According to HSE06, V(F)[0] in Ag1 F6 Pt1 (No. 148) (vs. pure elements, 32 atoms/cell) (remark: doubtful: it includes the strain energy of another functional's geometry) has a formation energy of 1.9 eV.

At the r²SCAN level, a neutral Al vacancy in InAlPSb (Pmc21) (32-atom cell, from the pure elements) (remark: doubtful) shows a formation energy of 3.3 eV.

At the r2SCAN+D3(BJ)-ATM level, a neutral Hg-on-I antisite in Cu2HgI4 (P-42m) (28-atom cell, from the pure elements) shows a formation energy of 1.9 eV.

At the HSE06 level, Sb(i)[0] in Rb1 Sb1 Te2 (No. 160) (vs. pure elements, 28 atoms/cell) (remark: doubtful: it includes the strain energy of another functional's geometry) shows a formation energy of 2.4 eV.

At the HSE06 level, V(Al)[0] (site 4 of 4) in Al4 Ga1 In1 P6 (No. 156) (vs. pure elements, 48 atoms/cell) (remark: doubtful: it includes the strain energy of another functional's geometry) shows a formation energy of 5.6 eV.

At the HSE06 level, a neutral O vacancy in Ba3SiO (Imma) (30-atom cell, from the pure elements) (remark: doubtful: it includes the strain energy of another functional's geometry) shows a formation energy of 6.2 eV.

According to optPBE-vdW, V(Hf)[0] (12-fold site) in Cu6 Ga5 Hf3 (No. 12) (vs. pure elements, 28 atoms/cell) (remark: doubtful: it includes the strain energy of another functional's geometry) has a formation energy of 2.4 eV.

According to r²SCAN, a neutral Ge-on-Au antisite (next to 10 Au and 2 Ge) in Au8Ge (I4/mmm) (27-atom cell, Ge-rich) has a formation energy of 0.6 eV.

At the AM05 level, V(Ba)[0] (site 1 of 4) in Ba8 Pt4 Sr1 (No. 2) (vs. pure elements, 26 atoms/cell) (remark: doubtful: it includes the strain energy of another functional's geometry) shows a formation energy of 3.0 eV.

At the PET-OMat-S (machine-learned potential) level, V(Pt)[0] in Al1 Pt1 Sr2 (No. 160) (vs. pure elements, 28 atoms/cell) shows a formation energy of 3.2 eV.

According to r²SCAN, V(Ti)[0] in Ba3 In1 O9 Ti2 (No. 164) (vs. pure elements, 30 atoms/cell) has a formation energy of 15.3 eV.

According to r2SCAN+SOC, V(Zn)[0] in In1 Rh1 Zn1 Zr1 (No. 216) (vs. pure elements, 32 atoms/cell) has a formation energy of 0.3 eV.

At the r²SCAN level, a neutral Mg interstitial in Mg2Ni3In3 (P63/mcm) (32-atom cell, from the pure elements) shows a formation energy of 0.0 eV.

At the r2SCAN+rVV10 level, a neutral Zn-on-Pd antisite (site 1 of 2) in Pd3Zn2O8 (C2/m) (26-atom cell, from the pure elements) shows a formation energy of -0.2 eV.

According to BEEF-vdW, a neutral In interstitial in In4GaAl2As7 (R3m) (42-atom cell, from the pure elements) (remark: doubtful: it includes the strain energy of another functional's geometry) has a formation energy of 2.8 eV.

According to PBEsol, a neutral Cd vacancy (site 4 of 5) in PbCd5S3Te3 (Cm) (36-atom cell, from the pure elements) (remark: doubtful) has a formation energy of 2.0 eV.

At the optB86b-vdW level, V(Cr)[0] in Cr4 Sc1 Ta1 (No. 216) (vs. pure elements, 24 atoms/cell) (remark: doubtful: it includes the strain energy of another functional's geometry) shows a formation energy of 3.5 eV.

At the r2SCAN+SOC level, a neutral W-on-Cu antisite (site 1 of 2) in WPd5Cu4 (P4/mmm) (40-atom cell, from the pure elements) (remark: doubtful: it includes the strain energy of another functional's geometry) shows a formation energy of 0.9 eV.

According to optB88-vdW, V(La)[0] (next to 1 In and 5 Te) in In1 La5 Te4 (No. 87) (vs. pure elements, 30 atoms/cell) has a formation energy of 2.2 eV.

According to LDA, V(P)[0] in As3 Ga6 P2 Sb1 (No. 25) (vs. pure elements, 24 atoms/cell) (remark: doubtful: it includes the strain energy of another functional's geometry) has a formation energy of 3.2 eV.

At the GAM level, Nb(La)[0] in Ba2 La1 Nb1 O6 (No. 14) (vs. pure elements, 40 atoms/cell) (remark: doubtful: it includes the strain energy of another functional's geometry) shows a formation energy of 3.0 eV.

According to r²SCAN, Te(Y)[0] (5-fold site) in C1 S3 Te3 Y8 (No. 166) (vs. pure elements, 30 atoms/cell) has a formation energy of 2.0 eV.

According to LDA, Ti(Mo)[0] (site 2 of 2) in C4 Mo1 Si1 Ti2 (No. 156) (vs. pure elements, 48 atoms/cell) (remark: doubtful: it includes the strain energy of another functional's geometry) has a formation energy of -1.4 eV.

According to PBEsol, V(Ag)[0] (next to 3 Ag and 9 Au) in Ag4 Au7 Pd1 (No. 2) (vs. pure elements, 24 atoms/cell) has a formation energy of 0.9 eV.

At the r²SCAN level, a neutral N vacancy (2-fold site) in SrN6 (Fddd) (56-atom cell, N-rich) shows a formation energy of 0.7 eV.

At the r2SCAN+SOC level, Zn(Ta)[0] in Mo1 Ta2 Zn1 (No. 123) (vs. pure elements, 32 atoms/cell) shows a formation energy of 1.1 eV.

At the r²SCAN level, V(Co)[0] (11-fold site) in Co6 Mn1 P4 (No. 187) (vs. pure elements, 33 atoms/cell) shows a formation energy of 1.0 eV.

At the r2SCAN+rVV10 level, V(Cl)[0] (site 1 of 2) in Ag1 Cl6 Na2 Pb1 (No. 146) (vs. pure elements, 30 atoms/cell) shows a formation energy of 1.2 eV.

According to WC, V(Al)[0] in a sheet of Al1 Na1 P2 Se6 (vs. pure elements, 40 atoms/cell) (remark: doubtful: it includes the strain energy of another functional's geometry) has a formation energy of 5.2 eV.

At the r²SCAN level, V(Mn)[0] in Fe1 Mn1 Sn1 Ta1 (No. 216) (vs. pure elements, 32 atoms/cell) (remark: doubtful: the cells may differ in a second way, such as a distortion that only some of them made, so their differences needn't come from the stated change) shows a formation energy of 0.4 eV.

At the r²SCAN level, V(C)[0] (site 5 of 5) in C5 Cr1 Hf1 Ti3 (No. 160) (vs. pure elements, 40 atoms/cell) (remark: doubtful: the cells may be in different spin or electronic states, so their differences needn't come from the stated change) shows a formation energy of -1.1 eV.

At the r²SCAN level, a neutral vanadium antisite on the Hf site (next to 1 C and 5 N) in C1 Hf3 N3 V1 (No. 38) (vs. pure elements, 32 atoms/cell) (remark: doubtful) shows a formation energy of 1.6 eV.